{"formula": "cubic cobalt monoaluminide (CoAl)", "sg": "P213, No. 198", "xc": "EAM (force field)", "V/N [Å^3/atom]": 11.0}
{"formula": "hexagonal zirconium(II) oxide", "xc": "r2SCAN meta-GGA", "lattice parameter a [Å]": 5.284, "length of lattice vector c [Å]": 3.194}